DFT results

Formula  Symmetry  System  Theory  Cell volume per atom [Å³/atom]
B₂PSb  P4̄m2, no. 115  -  r2SCAN  15
Hf₂TiS₃Se₃  R3, no. 146  -  rVV10  23
AgZnAsO₄  I4̄, no. 82  +1.5% equibiaxial strain in (001)  MACE-MPA-0 (machine-learned potential)  16
potassium lithium fluoride (KLi₂F₃)  Immm, no. 71  -1.6% equibiaxial strain in (010)  PET-MAD-S 1.6 (machine-learned potential)  11
Mo2SSe2Te  P3m1  -  rVV10  22
CuGa3Sb2Te2  P-4m2  -  PET-MAD-S 1.6 (machine-learned potential)  28
ordered Sc₀.₄In₀.₂Al₀.₄N  C2/m, no. 12  -1% equibiaxial strain in (001)  r2SCAN  10
intermetallic ScYInGa  P4mm, no. 99  -  vdW-DF3-opt2  22